DFT results

4H-SiC (space group P63mc), As on Si's site next to Sc on Si's site, 4H polytype, charge +1, spin 1/2, on the hexagonal site of Si and the quasi-cubic site of Si, about Cs symmetry, nucleus: Sc with 5 C at 2.09 to 2.89 Å, part of the defect, 2.16 Å from the atom with the most spin
functional: r2SCAN on HSE06 geometries
Voronoi atomic spin population ρ: 0.101 electrons

diamond cubic Si (space group Fd-3m), Zn on Si's site next to interstitial Co, charge 0, spin 1/2, about Cs symmetry, nucleus: Zn with 4 Si at 2.29 to 2.60 Å and 1 Co at 2.40 Å, part of the defect, 2.4 Å from the atom with the most spin
functional: HSE06 hybrid DFT
remark: the ground state is unsure; may be spin-contaminated
Voronoi atomic spin population ρ: -0.056 electrons
PAW-sphere s spin population of the atom: -0.001 electrons
local p-channel spin population (PAW-sphere projection): -0.020 electrons
d contribution to the site's PAW-sphere spin magnetisation: -0.011 electrons

gallium phosphide GaP, Vac_Ga-H_i associate, charge 0, spin 1, about C3v symmetry, nucleus: P with 4 Ga at 2.36 to 2.38 Å, 3.91 Å from the atom with the most spin, mean of 6 alike
functional: r2SCAN on HSE06 geometries
Voronoi atomic spin population ρ: 0.044 electrons

diamond-cubic Ge (space group Fd-3m), vacancy of Ge next to interstitial F, at the measured lattice, charge 0, spin 1/2, about Cs symmetry, nucleus: Ge with 4 Ge at 2.45 Å, 4.0 Å from the atom with the most spin
functional: DD-PBE0 on HSE06 geometries
remark: sensitive to the k-mesh
Voronoi atomic spin population ρ: 0.043 electrons

tetragonal rutile SnO2, F_O-Zn_Sn associate, charge 0, spin 1/2, about Cs symmetry, nucleus: Sn with 6 O at 2.01 to 2.08 Å, 4.71 Å from the atom with the most spin
functional: r2SCAN on HSE06 geometries
Voronoi atomic spin population ρ: -0.001 electrons

hafnium zirconium oxide HfZrO4 (space group Pc), Al_Zr-W_Hf associate, polar orthorhombic phase, Hf and Zr in alternate (001) planes, charge -3, spin 1, about C1 symmetry, nucleus: Zr with 7 O at 2.04 to 2.29 Å, 3.44 Å from the atom with the most spin
functional: r2SCAN on HSE06 geometries
Voronoi atomic spin population ρ: 0.013 electrons

monoclinic HfO2 (space group P21/c), Nb on Hf's site next to a vacancy of O, charge +2, spin 1/2, on the O site with 3 Hf at a mean 2.08 Å, about C1 symmetry, nucleus: Hf with 7 O at 2.04 to 2.30 Å, 3.48 Å from the atom with the most spin
functional: DD-PBE0 on HSE06 geometries
Voronoi atomic spin population ρ: 0.005 electrons

zircon (ZrSiO4), F_O center, charge 0, spin 1/2, about Cs symmetry, nucleus: F with 1 Si at 1.65 Å and 1 Zr at 2.28 Å, part of the defect, 2.83 Å from the atom with the most spin
functional: r2SCAN on HSE06 geometries
remark: this charge is never the stable one
Voronoi atomic spin population ρ: 0.053 electrons

A-La2O3, Hf_La-Vac_O associate, charge -3, spin 1, on the O site with 4 La at a mean 2.39 Å, about Cs symmetry, nucleus: La with 6 O at 2.38 to 3.01 Å, with the most spin
functional: HSE06 hybrid DFT
remark: the ground state is unsure
Voronoi atomic spin population ρ: 0.387 electrons
PAW-sphere s spin population of the atom: 0.004 electrons
local p-channel spin population (PAW-sphere projection): 0.016 electrons
d contribution to the site's PAW-sphere spin magnetisation: 0.140 electrons
Nf↑ − Nf↓ in the atom's PAW sphere: 0.021 electrons

Si2N2O (space group Cmc21), Bi_Si center, charge 0, spin 1/2, about C1 symmetry, nucleus: Bi with 1 O at 2.10 Å and 3 N at 2.10 to 2.12 Å, part of the defect, 2.1 Å from the atom with the most spin
functional: HSE06 hybrid DFT
Voronoi atomic spin population ρ: 0.220 electrons
PAW-sphere s spin population of the atom: 0.167 electrons
local p-channel spin population (PAW-sphere projection): -0.016 electrons
d contribution to the site's PAW-sphere spin magnetisation: 0.011 electrons

zircon-type HfSiO4, F_O-Y_Hf associate, charge +1, spin 1/2, about Cs symmetry, nucleus: Si with 4 O at 1.60 to 1.69 Å, 1.69 Å from the atom with the most spin
functional: PBEsol on HSE06 geometries
Voronoi atomic spin population ρ: -0.007 electrons

monoclinic ZrO2 (space group P21/c), Hf on Zr's site next to Si on Zr's site, charge -1, spin 1/2, about C1 symmetry, nucleus: Si with 3 O at 1.66 to 1.69 Å, part of the defect and with the most spin
functional: DD-PBE0 on HSE06 geometries
Voronoi atomic spin population ρ: 0.609 electrons

gallium arsenide GaAs, Ga_As-Vac_As associate, charge +2, spin 1/2, about Cs symmetry, nucleus: Ga with 1 Ga at 2.35 Å and 2 As at 2.43 to 2.44 Å, 2.35 Å from the atom with the most spin
functional: PBEsol on HSE06 geometries
remark: probably depends on the cell's size
Voronoi atomic spin population ρ: 0.001 electrons

cubic diamond (C), Be_C-H_i associate, charge 0, spin 1/2, about Cs symmetry, nucleus: C with 4 C at 1.53 to 1.56 Å, 2.41 Å from the atom with the most spin
functional: r2SCAN on HSE06 geometries
remark: probably depends on the cell's size
Voronoi atomic spin population ρ: 0.031 electrons

cubic Y2O3 (space group Ia-3), Cu on Y's site, charge +1, spin 1/2, on the Y site with 6 O at a mean 2.28 Å, about C1 symmetry, nucleus: Y with 6 O at 2.21 to 2.44 Å, 2.33 Å from the atom with the most spin
functional: HSE06 hybrid DFT
Voronoi atomic spin population ρ: -0.007 electrons
PAW-sphere s spin population of the atom: -0.001 electrons
local p-channel spin population (PAW-sphere projection): -0.005 electrons
d contribution to the site's PAW-sphere spin magnetisation: -0.008 electrons
Nf↑ − Nf↓ in the atom's PAW sphere: 0.001 electrons

zinc-blende SiGe (space group F-43m), Hg on Si's site, an ordered alloy, charge 0, spin 1, about C3v symmetry, nucleus: Si with 4 Ge at 2.36 to 2.41 Å, 2.36 Å from the atom with the most spin, mean of 3 alike
functional: DD-PBE0 on HSE06 geometries
remark: the ground state is unsure
Voronoi atomic spin population ρ: 0.012 electrons

alpha-Al2O3 (space group R-3c), Si on Al's site next to Si on Al's site, charge -1, spin 1/2, about C3 symmetry, nucleus: Si with 3 O at 1.79 Å and 1 Si at 2.15 Å, part of the defect and with the most spin
functional: r2SCAN on HSE06 geometries
remark: this charge is never the stable one
Voronoi atomic spin population ρ: 0.513 electrons

β-Ga2O3 (space group C2/m), Ag_Ga center, charge -1, spin 1/2, on the Ga site with 6 O at a mean 2.00 Å, about C1 symmetry, nucleus: Ag with 6 O at 2.08 to 2.41 Å, part of the defect and with the most spin
functional: PBEsol on HSE06 geometries
Voronoi atomic spin population ρ: 0.475 electrons

indium phosphide InP, Cd_In-Cd_In associate, charge -1, spin 1/2, about C2v symmetry, nucleus: In with 4 P at 2.54 to 2.57 Å, 4.88 Å from the atom with the most spin, mean of 4 alike
functional: DD-PBE0 on HSE06 geometries
remark: probably depends on the cell's size
Voronoi atomic spin population ρ: -0.001 electrons

gallium nitride GaN, Ca_Ga-Fe_Ga associate, charge 0, spin 2, about Cs symmetry, nucleus: Ga with 4 N at 1.92 to 1.96 Å, 3.25 Å from the atom with the most spin, mean of 2 alike
functional: HSE06 hybrid DFT
Voronoi atomic spin population ρ: 0.017 electrons
PAW-sphere s spin population of the atom: 0.004 electrons
local p-channel spin population (PAW-sphere projection): 0.015 electrons
d contribution to the site's PAW-sphere spin magnetisation: 0.001 electrons

α-quartz SiO2 (space group P3221), Hf_Si-Hf_Si associate, charge +1, spin 1/2, about C1 symmetry, nucleus: Si with 4 O at 1.59 to 1.63 Å, 3.53 Å from the atom with the most spin
functional: DD-PBE0 on HSE06 geometries
Voronoi atomic spin population ρ: 0.000 electrons

h-BN, Si_B center, at the measured lattice, charge 0, spin 1/2, about C3v symmetry, nucleus: Si with 3 N at 1.69 Å, part of the defect and with the most spin
functional: r2SCAN on HSE06 geometries
Voronoi atomic spin population ρ: 0.582 electrons

beta-Si3N4, Si_N-Ti_Si associate, charge +3, spin 1, on the N site with 3 Si at a mean 1.74 Å, about Cs symmetry, nucleus: Si with 4 N at 1.72 to 1.80 Å, 3.67 Å from the atom with the most spin, mean of 2 alike
functional: r2SCAN on HSE06 geometries
Voronoi atomic spin population ρ: 0.002 electrons

aluminum nitride AlN, Ca_Al-Hf_Al associate, charge +1, spin 1/2, about C1 symmetry, nucleus: Ca with 5 N at 2.16 to 2.76 Å, part of the defect, 2.19 Å from the atom with the most spin
functional: DD-PBE0 on HSE06 geometries
Voronoi atomic spin population ρ: 0.048 electrons